Al3In2P3Sb2 (Cm); r2SCAN; ΔH_mix relative to In5P3Sb2 (Cm) and Al5P3Sb2 (Cm) 18.08 meV/atom